First-principles data

GdZnAsO in P4/nmm (at 600 K) was studied in r²SCAN, where its lattice thermal conductivity (a) equals 3.8 W/(m K), its lattice thermal conductivity (b) equals 3.8 W/(m K) and its lattice thermal conductivity (c) equals 1.4 W/(m K).
Within HSE06 with spin–orbit coupling, valence-band holes in LaZnPO in P4/nmm, #129 is found to have a highest power factor over relaxation time (300 K) of 15 ×10¹⁰ W/(m K² s), a highest power factor over relaxation time (600 K) of 34 ×10¹⁰ W/(m K² s) and a highest power factor over relaxation time (900 K) of 51 ×10¹⁰ W/(m K² s).